Sm2UO6 in Immm; DFT-r2SCAN (remark: 4f levels left out); calculated bandgap energy 1.91 eV
Ho₂Co₇B₃ in #191; DFT-r2SCAN; mean Bader charge on holmium atoms 1.54 e; mean Bader charge on cobalt atoms -0.23 e; mean Bader charge on boron atoms -0.49 e
Cs₂SnAs₂Te₆ in #147; r2SCAN+rVV10; formation energy from the elements -0.45 eV per atom
3R-NbS2 in R3m; r2SCAN+rVV10; largest sphere-integrated spin magnetic moment 0.43 μB
RaSiN₂ in #64; DFT-r2SCAN; r2SCAN band gap without spin-orbit coupling 3.24 eV
LiRh₂Zn₃ in #65; DFT-r2SCAN; avg. Bader vol. (Li) 3.2 Å³; avg. Bader vol. (Rh) 18.1 Å³; avg. Bader vol. (Zn) 13.6 Å³
ScHf₂Zr₇ in #71; DFT-r2SCAN; optical absorption per unit volume of a small spherical particle in water between 400 and 700 nm 14 μm²/μm³; optical absorption per unit volume of a small spherical particle in water between 700 and 1350 nm 4.9 μm²/μm³
Rb₃CeF₆ in #14; r2SCAN+U; Rb 4p electron count per atom (filled states) 6.0; barycentre of the filled part of the Rb 4p band referenced to the valence band edge Ev -11.54 eV; Ce 5d electron count per atom (filled states) 1.0; barycentre of the filled part of the Ce 5d band referenced to the valence band edge Ev -5.84 eV; Ce 4f electron count per atom (filled states) 1.2; barycentre of the filled part of the Ce 4f band referenced to the valence band edge Ev -0.47 eV